Simulation summary

When GaV3C2 in P6_3/mmc is calculated with BEEF-vdW, the density of states within about 0.4 eV of the Fermi level is 0.566 states/eV per atom.
When the (001) facet of Ni8PtCo4 in C2/m (10.2-Å-thick slab) is calculated with DFT-PBEsol, the surface energy is 3.09 J/m2.
We ran DFT-HSE06 on the (001) facet of TlK2Br3 in Immm (13.9-Å-thick slab) and found that its calculated smallest direct gap is 4.492 eV.
When a sheet of Pd2GeO6 is calculated with LAK, the electron affinity is 6.22 eV.
When NiZnLaGe2 in I-4m2 is calculated with PET-OMat-S (machine-learned potential), the formation energy is -0.61 eV/atom.
We ran PBEsol+DMFT on a neutral Ru-on-Zr antisite in Zr4Ru in I4/m (25-atom cell) and found that its largest lasting moment of a d shell in the paramagnet is 0.092 μB and its largest instantaneous moment of a d shell is 1.542 μB.
When CoNiCu3 in I4mm is calculated with DFT-PBEsol, the lowest optical phonon at the zone centre (negative if imaginary) is 114.2 cm⁻¹.
We ran HSEsol on neutral Se on the Sn site in a sheet of SnHf2Se6 (36 atoms per supercell) and found that its calculated widest gap near the Fermi level is 1.236 eV and its calculated gap between filled and empty levels is 1.236 eV.
We ran HSE12 on the (100) surface of AgHg2BSe4 in I-4 (11.5 Å film) and found that its electron affinity is 4.75 eV.
When the (11-20) surface of Y2CN2O2 in P-3m1 (5.5 Å film) is calculated with HSE12, the calculated band gap is 4.05 eV.
When the (010) facet of Ru2MoNb3 in Cmmm (13.4-Å-thick slab) is calculated with DFT-PBEsol, the density of states within about 0.2 eV of the Fermi level is 0.802 states/eV per atom.
When Cd3Zn2Se2Te3 in Imm2 is calculated with PBEsol+D3(BJ) (remark: doubtful: it includes the strain energy of another functional's geometry), the formation energy is -0.34 eV/atom.